At the optB88-vdW level, Hf$_2$ZrTiO$_8$ (C2/m, monoclinic) ((001) biaxial strain, ε$_∥$ = +1.5%, ε$_⊥$ = 0) shows a calculated band gap of 2.42 eV.
According to DFT (PBEsol), Hf$_4$CP (I4$_1$md, tetragonal) has a calculated band gap of 0.00 eV.
According to rSCAN, PtNiCu$_2$Al$_6$ (P3m1, trigonal) has a calculated band gap of 0.00 eV.
According to OFR2, Hf$_2$SnS$_2$Se$_4$ (P3m1, trigonal) (at a pressure of 1 GPa) has a calculated band gap of 0.49 eV.
According to hybrid DFT (HSE06), ordered CdS$_{0.25}$Se$_{0.75}$ (Pmm2, orthorhombic) has a calculated band gap of 1.56 eV.
According to LDA+U, alpha-MnMoO4-type CrVO$_4$ (at a pressure of 4.5 GPa) has a calculated band gap of 1.70 eV. In experiments on CrVO4 (phase II) at ambient pressure, the band gap is 2.6 eV.
According to hybrid DFT (HSE06), Cd2Zn3S3Te2 (R3m) has a calculated band gap of 1.27 eV.
According to revTPSS, A15 V3Pt (Pm-3n) (at 3 GPa) has a calculated band gap of 0.00 eV. As measured, V3Pt (A15, Pm-3n) at ambient pressure has a band gap of 0 eV (a metal, no gap).